crystal, system, theory, remark, result
gaseous gallium monochloride (GaCl), "Ga atom (bonded to Cl), isolated molecule", r2SCAN on r2SCAN+rVV10 geometries, -, "Bader charge of Ga (ground state) 0.63 e; Bader charge of Ga (with the core hole, counting its charge) 1.33 e"
AlN(10-10) surface with each top-layer Al capped by one NH2 and each top-layer N by one H, "band of the symmetric N-H stretch of weakly hydrogen-bonded NH2 bonded to Al (6 modes per cell) at the reacting site before the step N-H* + HfCl4 → N-HfCl3* + HCl, in-plane cell area of 0.9 nm²", r2SCAN+rVV10, rough for a hydrogen-bonded group, anharmonic wavenumber (Morse estimate) 3279 cm-1
ring-C6 adsorbed on Si-terminated tetragonal WSi2(112), ring-C6: a ring of bare carbon atoms, rev-vdW-DF2, the surface itself rearranges; a pose that displaces a surface atom is lower, net Bader charge on the adsorbate -3.43 e; work function change on adsorption (one adsorbate per 1.24 nm²) 0.16 eV; highest harmonic wavenumber of the adsorbate 1319 cm-1
gaseous Te(SiH3), name: (silyl)tellurium, ωB97X-D3(BJ), -, Te-Si distance 2.463 Å
reaction SiC* → C* + Si* on Co/Si-terminated CoSi(100), -, rev-vdW-DF2, -, C-Si distance in the transition state (breaking bond) 2.88 Å; magnitude of the transition state's imaginary frequency (rigid slab) 81 cm-1; net Bader charge on the adsorbate in the transition state -1.56 e; zero-point correction to the forward barrier -0.02 eV
amorphous In-Zn-O with In:Zn = 1:2, "Zn atom (neighbours O at 1.92, 1.96 and 2.06 Å; H at 1.63 Å; nearest metal Zn at 2.91 Å; 1.63 Å from the defect) at interstitial H (charge -1; as H on metal; nearest metals Zn at 1.6 Å, Zn at 1.8 Å, Zn at 2.3 Å, Zn at 3.1 Å and In at 3.3 Å)", r2SCAN ΔSCF, "not checked against measurements; a learned potential made the glass; usually not the lowest form at this charge; includes a lasting rearrangement of the glass; without the cell's charged background, about 0.2 eV higher per unit of positive charge", core-level Zn 2p binding-energy shift (relative to its element's mean in the defect-free film) -0.04 eV
"EtOH adsorbed on hydroxylated monoclinic ZrO2(-111), with 4.5 bridging OH per nm²", "not dissociated, surface concentration 0.75E14 cm-2", ωB97M-V//r2SCAN+rVV10, not checked against measurements; a bond of the surface opens, adsorption energy (negative if bound) -1.35 eV
"SiCl2CH2CHCH2* -> SiClCH2CHCH2* + Cl* on RhSi(011) with the MnP structure, Si-terminated, in the b < a < c setting", -, optB88-vdW//rev-vdW-DF2, "the same calculation in rev-vdW-DF2 missed its lab check; no saddle, as the path falls straight to the products", energy of the proposed path's top above the adsorbed reactant 0.04 eV
Σ3 (22-1)/(001)[1-10] asymmetric tilt grain boundary in L12 Al3Sc, -, r2SCAN + Landauer transport, this method missed its lab check on pure metals' clean boundaries, specific resistance 1.41 fΩ m²; mean electron reflection probability (incident from the (22-1) grain) 43.5 %; mean electron reflection probability (incident from the (001) grain) 45.6 %; Landauer conductance per area 0.3158 ×10¹⁵ S/m²
an N vacancy near the interface of pseudomorphic Al0.25Ga0.75N on GaN(0001), "1.0 Å into the Al0.25Ga0.75N from interface 1, the Ga face, (0001), of GaN against Al0.25Ga0.75N, at a site bonded to 4 Ga", DFT-HSE06, one site in one model; this method missed its lab check, isotropic Ga-69 hyperfine coupling of the atom with the most spin (charge state +2) 64.5 MHz
amorphous Ta2O5 with 4.7×10¹⁴ OH/cm², "reaction O-H* + HfCl4 → O-HfCl3* + HCl at a full inhibitor layer of trimethoxy(propyl)silane (bound by Si(nPr)(OMe)3 + H* → SiC5H13O2* + CH4O; 1.6 per nm²), A = 1.27 nm² per cell", HSE06-D3(BJ)//r2SCAN+rVV10, not checked against measurements; one patch of a glass that a learned potential made; the slab has a lower form, "transition-state energy (relative to the separated reactants) -0.85 eV; activation barrier (from the adsorbed state) 0.78 eV; shift of the transition-state energy by the inhibitor (inhibited less uninhibited surface, each at its best site) 0.71 eV; reaction energy (from the separated reactants to the adsorbed products) -1.24 eV; reaction energy (from the separated reactants to the separated products) -0.85 eV"
amorphous InGaZnO4 of low density (4.75 g/cm³), "O atom (neighbours Ga at 1.85 Å (which has 5 O), Zn at 1.88 Å (4 O), In at 2.09 Å (5 O); 2.77 Å from the defect) at an O vacancy holding one H (charge -1; as H on metal; the missing O was bonded to 2 In and 1 Ga; nearest metals Ga at 1.9 Å, In at 2.0 Å, In at 2.2 Å, Zn at 3.3 Å and Zn at 3.4 Å)", HSE06 ΔSCF on r2SCAN geometries, "not checked against measurements; a learned potential made the glass; the structure isn't a minimum in HSE06; metals trap two of the electrons, and in HSE06 such forms are almost never as stable as charge +1; without the cell's charged background, about 0.2 eV higher per unit of positive charge", core-level O 1s binding-energy shift (relative to its element's mean in the defect-free film) -0.68 eV